First-principles data

Ca5Pt3Au2As5 (P-6m2, #187) by r²SCAN+rVV10 → net moment 0.00 μB per atom